{"compound": "ordered Cd0.5Zn0.5S", "space_group": "P-4m2", "method": "HSE06's gap, shifted by Allen-Heine-Cardona theory (PBEsol) and a learned potential's expansion (of a structure that only it relaxed)", "calculated bandgap energy Eg at room temperature [eV]": 2.38}